Q: What does r²SCAN give for a neutral $\mathrm{Tl_{i}}$ center in MgTlO$_6$I (P312) (27-atom host supercell)?
A: The largest shift of a host atom is 1.917 Å.

Q: What does PBEsol+DMFT give for the (001) face of CsTiTe$_2$ (cesium titanium telluride) (C2/c) (5.9 Å thick)?
A: The theoretical band gap is 0.00 eV.